DFT results

formula	space group	case	experiment	theory	remark	result
N_O in a-In2O3	-	at an O site originally bonded to In at 2.09 Å, In at 2.10 Å, In at 2.17 Å	-	DFT-r2SCAN	a learned potential made the glass; not checked against measurements, and a related check on crystals missed; one site in one model; in a larger cell the conduction band may take its electrons	charge-state transition level (+/-) referenced to the VBM 0.72 eV
monoclinic hafnium oxide	-	Sr–H defect pair (Sr_Hf–H_i), net spin 0 μB at charge +1 and 1 μB at charge 0	-	DFT-r2SCAN	one charge is never the lowest (negative U); this method missed its lab check	charge-state transition level (+/0) referenced to the VBM 0.01 eV; charge-state transition level (+/0) under the CBM 4.58 eV
monoclinic zirconia	-	F interstitial, net spin 1 μB at charge 0 and 0 μB at charge -1, in a metastable form at charge 0	-	HISS	this method missed its lab check	charge-state transition level (0/-) referenced to the VBM 1.74 eV; charge-state transition level (0/-) under the CBM 4.39 eV
ZnTe	F-43m	Hf on Zn's site	-	DFT-HSE06	spin-orbit coupling matters here, and is left out; less sure for a partly filled d or f shell	charge-state transition level (2+/+) referenced to the VBM 0.95 eV; charge-state transition level (2+/+) under the CBM 1.37 eV; charge-state transition level (+/0) referenced to the VBM 1.67 eV; charge-state transition level (+/0) under the CBM 0.65 eV; charge-state transition level (0/-) referenced to the VBM 2.15 eV; charge-state transition level (0/-) under the CBM 0.17 eV
Mn substituting for W adjacent to V_Se in free-standing monolayer 2H-WSe2	-	-	-	r2SCAN+rVV10	such values missed their lab check	charge-state transition level (-/2-) referenced to the VBM 2.19 eV; charge-state transition level (-/2-) under the CBM -0.49 eV; vacuum-aligned ε(-1/-2) -3.15 eV
ordered Hf0.5Zr0.5O2	Pc	Mg–H defect pair (Mg_Hf–H_i), an ordered alloy, in its lowest form at each charge	-	DFT-HSE06	the pair may not be bound; not checked against measurements	charge-state transition level (-/3-) referenced to the VBM 4.44 eV; pressure dependence of the (-1/-3) level above E_V, d(E_T − E_V)/dP 13 meV/GPa; pressure coefficient of the depth of the (-1/-3) charge transition level below the conduction band edge -2 meV/GPa
Sn vacancy (V_Sn) in a free-standing puckered SnSe monolayer	-	-	-	dielectric-dependent range-separated hybrid r2SCAN	depends on the cell's size; one charge is never the lowest in HSE06 (negative U); such values missed their lab check	charge-state transition level (+/0) referenced to the VBM -0.02 eV; charge-state transition level (+/0) under the CBM 2.21 eV; vacuum-aligned ε(+1/0) -5.10 eV; charge-state transition level (0/-) referenced to the VBM 0.94 eV; charge-state transition level (0/-) under the CBM 1.25 eV; vacuum-aligned ε(0/-1) -4.14 eV
β-silicon carbide	-	Si-site Sc	SiC (6H, P63mc): defect level above the valence band 0.55 eV (for Sc, acceptor, thermal ionisation energy, one of two values, Hall or admittance spectroscopy), defect level above the valence band 0.24 eV (for Sc, acceptor)	DD-RSH-CAM	less sure for a partly filled d or f shell; this method missed its lab check	charge-state transition level (0/-) referenced to the VBM 0.73 eV; charge-state transition level (0/-) under the CBM 1.72 eV
zincblende boron phosphide	F-43m	B-site Na	-	r2SCAN with HSE06 band edges	not converged with the cell's size	charge-state transition level (+/0) referenced to the VBM 0.68 eV; charge-state transition level (+/0) under the CBM 1.29 eV; charge-state transition level (0/-) referenced to the VBM 1.44 eV; charge-state transition level (0/-) under the CBM 0.52 eV
beta-silicon nitride	-	N-site C, on the 2c site with 3 Si neighbours at a mean 1.73 Å	-	DFT-HSE06	the host's gap may be too narrow; not checked against measurements	charge-state transition level (+/0) referenced to the VBM 1.12 eV; charge-state transition level (+/0) under the CBM 4.64 eV; charge-state transition level (0/-) referenced to the VBM 2.46 eV; charge-state transition level (0/-) under the CBM 3.31 eV
wurtzite GaN	P63mc	vacancy of Ga, net spin 1 μB at charge -2 and 0 μB at charge -3	-	HISS	this method missed its lab check	charge-state transition level (2-/3-) referenced to the VBM 2.64 eV; charge-state transition level (2-/3-) under the CBM 1.41 eV
interstitial Mo inside the layer in free-standing monolayer MoS2 (2H) under 4% biaxial tension	-	-	-	rev-vdW-DF2	such values missed their lab check	charge-state transition level (+/0) referenced to the VBM -0.06 eV; charge-state transition level (+/0) under the CBM 0.97 eV; vacuum-aligned ε(+1/0) -6.00 eV
silicon carbodiimide nitride	Aea2	Cl interstitial	-	G0W0 from r2SCAN + r2SCAN relaxation energies	a lower state may be missing; the host's gap may be too narrow; not converged with the cell's size; not checked against measurements	charge-state transition level (+/0) referenced to the VBM 1.61 eV
h-BN	P63/mmc	interstitial Ni	-	r2SCAN+rVV10 with HSE06 band edges	a lower state may be missing; less sure for a partly filled d or f shell; a charge may not be stable; the host's gap may be too narrow	charge-state transition level (0/2-) referenced to the VBM 5.22 eV; charge-state transition level (0/2-) under the CBM 0.29 eV
alpha-aluminum fluoride	R-3c	Al-site Ta	-	DFT-HSE06	spin-orbit coupling matters here, and is left out; less sure for a partly filled d or f shell; the host's gap may be too narrow	charge-state transition level (-/2-) referenced to the VBM 10.08 eV; charge-state transition level (-/2-) under the CBM 0.46 eV
rutile titanium dioxide	-	Pd interstitial	-	DD-RSH-CAM	a lower state may be missing; less sure for a partly filled d or f shell; this method missed its lab check	charge-state transition level (4+/3+) referenced to the VBM 2.08 eV; charge-state transition level (4+/3+) under the CBM 2.00 eV; charge-state transition level (3+/2+) referenced to the VBM 2.36 eV; charge-state transition level (3+/2+) under the CBM 1.71 eV; charge-state transition level (2+/+) referenced to the VBM 3.08 eV; charge-state transition level (2+/+) under the CBM 0.99 eV
adsorbed Bi atom (Bi_ad) on free-standing monolayer 1T-PtS2	-	-	-	rev-vdW-DF2	such values missed their lab check	charge-state transition level (2+/+) referenced to the VBM -0.47 eV; charge-state transition level (2+/+) under the CBM 2.23 eV; vacuum-aligned ε(+2/+1) -7.03 eV; charge-state transition level (0/-) referenced to the VBM 1.33 eV; charge-state transition level (0/-) under the CBM 0.43 eV; vacuum-aligned ε(0/-1) -5.24 eV
YAG (YAG)	-	Mg interstitial	-	DFT-HSE06	a lower state may be missing; the host's gap may be too narrow; this method missed its lab check	charge-state transition level (2+/+) referenced to the VBM 5.63 eV; charge-state transition level (2+/+) under the CBM 0.66 eV
IGZO	P2/m	O-site S, with its cations ordered, on the O site with 2 Ga + 2 Zn neighbours at a mean 1.99 Å, net spin 1 μB at charge +3 and 0 μB at charge +2, in a metastable form at charge +3	-	DFT-r2SCAN	one charge is never the lowest (negative U); an unsure charge correction; one charge would lose its carrier to a band; this method missed its lab check	charge-state transition level (3+/2+) referenced to the VBM -0.55 eV; charge-state transition level (3+/2+) under the CBM 2.34 eV
ordered In0.125Al0.875N	Cm	Al-site Au, an ordered alloy, on the 4b site with 4 N neighbours at a mean 1.90 Å	-	G0W0 from r2SCAN + r2SCAN relaxation energies	spin-orbit coupling matters here, and is left out; less sure for a partly filled d or f shell; the host's gap may be too narrow; not converged with the cell's size; not checked against measurements	charge-state transition level (-/2-) referenced to the VBM 2.97 eV
quartz (silica)	P3221	Si-site Pt	-	r2SCAN with HSE06 band edges	spin-orbit coupling matters here, and is left out; less sure for a partly filled d or f shell; an unsure finite-size correction; the host's gap may be too narrow	charge-state transition level (2-/4-) referenced to the VBM 7.15 eV; charge-state transition level (2-/4-) under the CBM 0.65 eV
diamond cubic Si	Fd-3m	Bi on Si's site	Si (Fd-3m): defect level below the conduction band 70.98 meV (for Bi, donor, 1s(A1) ground state), defect level below the conduction band 70.6 meV, or 0.0706 eV (for Bi, substitutional donor, +/0)	HSE06 + a hydrogenic model with r2SCAN's band mass	spin-orbit coupling matters here, and is left out; this method missed its lab check	charge-state transition level (+/0) referenced to the VBM 1.11 eV; charge-state transition level (+/0) under the CBM 0.03 eV
zinc oxide	-	O-site N, in its lowest form at each charge	ZnO (P63mc): defect level above the valence band 180 meV (for N, acceptor, photoluminescence)	DFT-HSE06	not checked against measurements	charge-state transition level (0/-) referenced to the VBM 1.42 eV; pressure dependence of the (0/-1) level above E_V, d(E_T − E_V)/dP -2 meV/GPa; pressure coefficient of the depth of the (0/-1) charge transition level below the conduction band edge 18 meV/GPa
arsenic triselenide	C2/m	Ni interstitial	-	G0W0 from r2SCAN + r2SCAN+rVV10 relaxation energies	a lower state may be missing; less sure for a partly filled d or f shell; a charge may not be stable; not converged with the cell's size; not checked against measurements	charge-state transition level (+/0) referenced to the VBM 0.40 eV
Li interstitial in hydrogenated amorphous silicon carbonitride (a-SiCN:H, 21 at.% H)	-	mean over cells' lowest sites	-	DD-PBE0 on r2SCAN geometries	not checked against measurements; the glass is a bond-switching model; the guest binds to a flaw of the glass in some cells; charge or spin leaves the guest in some cells	charge-state transition level (+/0) referenced to the VBM 2.44 eV
substrate-free 1L 2H-MoTe2 with one Cr adatom	-	-	-	r2SCAN+rVV10	the carrier is lower when delocalised; the same atoms are lower as another defect; such values missed their lab check	charge-state transition level (0/-) referenced to the VBM 1.58 eV; charge-state transition level (0/-) under the CBM -0.41 eV; vacuum-aligned ε(0/-1) -3.49 eV
interstitial Cu in amorphous As2Se3	-	mean over cells' lowest sites	-	DD-PBE0 on r2SCAN geometries	not checked against measurements; a learned potential made the glass; the guest binds to a flaw of the glass in some cells	charge-state transition level (+/-) referenced to the VBM 0.96 eV
indium phosphide	-	P-site Ga, net spin 2 μB at charge +2 and 3 μB at charge +1	-	DFT-HSE06	one charge is never the lowest (negative U); the same atoms are lower as another defect; the spin is unsure	charge-state transition level (2+/+) referenced to the VBM 0.05 eV; charge-state transition level (2+/+) under the CBM 1.30 eV
gallium arsenide	-	Ga-site Ni, net spin 2 μB at charge -1 and 1 μB at charge -2	GaAs (F-43m): defect level above the valence band 0.35 eV (single crystal, for Ni, acceptor, Ni3+/Ni2+, Ga site, Hall effect vs temperature), defect level below the conduction band 0.4 eV (for Ni, second acceptor, substitutional, listed for 0 K, DLTS)	DD-r2SCAN	-	charge-state transition level (-/2-) referenced to the VBM 1.33 eV; charge-state transition level (-/2-) under the CBM 0.01 eV
single Cl-for-N substitution at an inner site of unsupported monolayer MoSi2N4	-	-	-	r2SCAN+rVV10	such values missed their lab check	charge-state transition level (+/0) referenced to the VBM 0.57 eV; charge-state transition level (+/0) under the CBM 1.33 eV; vacuum-aligned ε(+1/0) -4.90 eV
Co on W's site beside a vacancy of S in free-standing monolayer 2H-WS2	-	-	-	r2SCAN+rVV10 + SOC	such values missed their lab check	charge-state transition level (+/0) referenced to the VBM 0.07 eV; charge-state transition level (+/0) under the CBM 1.64 eV; vacuum-aligned ε(+1/0) -5.66 eV; charge-state transition level (0/-) referenced to the VBM 1.11 eV; charge-state transition level (0/-) under the CBM 0.60 eV; vacuum-aligned ε(0/-1) -4.61 eV
adsorbed Se atom (Se_ad) on free-standing monolayer 1T-PtSe2	-	-	-	DFT-HSE06	depends on the cell's size; such values missed their lab check	charge-state transition level (+/0) referenced to the VBM -0.21 eV; charge-state transition level (+/0) under the CBM 2.19 eV; vacuum-aligned ε(+1/0) -6.35 eV; charge-state transition level (0/-) referenced to the VBM 2.17 eV; charge-state transition level (0/-) under the CBM -0.20 eV; vacuum-aligned ε(0/-1) -3.96 eV